First-principles data

When BiSn<sub>4</sub>Au<sub>2</sub>Ni<sub>6</sub>Sb (P1) is calculated with DFT (LDA) (remark: doubtful: it includes the strain energy of another functional's geometry), the alloy formation enthalpy from the Cm parent compounds Ni<sub>3</sub>AuSn<sub>2</sub>Sb and Ni<sub>3</sub>AuSn<sub>2</sub>Bi is 0.569 meV atom⁻¹.